Computed values

Sb5Se5S2 [P1], (001) facet | r2SCAN | E_surf: 0.07 J/m²
Ag2SiS3 [Cmc21] | r2SCAN | total magnetic moment per atom: 0.00 μB per atom
In7GaTe4Se16 [I-4] | r2SCAN+rVV10 | formation energy from the elements: -0.49 eV/atom
SrPdSn3 [I4mm], (100) surface | r2SCAN | E_surf: 0.59 J/m²
TaSb3O8 [Pc] | r2SCAN | total magnetic moment per atom: 0.00 μB per atom
Sc4GeSe3 [P2/c] | r2SCAN (remark: 100% if the elements aren't told apart) | fraction of the Wulff shape covered by the predominant {hkl} family: 66 %
PtGe2Si21O48 [C2], spin polarization neglected | r2SCAN | ρ_calc: 3.06 g/cc | cohesion energy: 6.19 eV/atom
BaSnS3 [Pnma] | HSE06+D3 | total magnetic moment per atom: 0.00 μB per atom
HoPt2Si2 [P4/nmm] | r2SCAN | formation energy from the elements: -1.16 eV/atom
ordered CdTe0.25Se0.75 [Pmm2] | HSE06 | hole Fermi surface complexity factor (HSE06): 1.3 | mh* in the lightest direction (HSE06): 0.20 m0 | HSE06 hole effective mass along the heaviest direction: 2.26 m0 | minimum vertical separation between the two highest valence bands near the VBM (HSE06): 0.09 eV | assured hole Fermi surface complexity factor (HSE06): 1.3 | assured valence-band density of states effective mass at the HSE06 level: 0.56 m0
Ta9VO25 [I-4], neutral O monovacancy (v(O)), O-rich | r2SCAN | formation enthalpy: 5.05 eV
LiRu2B2 [Cmmm] | r2SCAN | total magnetic moment per atom: 0.00 μB per atom